DFT results

a missing oxygen atom with 2 added fluorine atoms near the interface of o-HfO2(100) on a-SiO2 (within orthorhombic-phase HfO2 at a distance of 0.3 Å from interface 1) was studied in r2SCAN (remark: one site in one model; a metastable level in HSE06; involves a charge at which the stack's own anions bond to each other; the same calculation in HSE06 missed its lab check), where its thermodynamic transition level (+2/+1) with respect to the valence band maximum of orthorhombic HfO2 equals 0.73 eV.